Calculated properties

Mg2RhAl2In in C2/m / r2SCAN meta-GGA / average distance from Al to its 12 nearest neighbors 2.907 angstrom / average distance from In to its 12 nearest neighbors 2.921 angstrom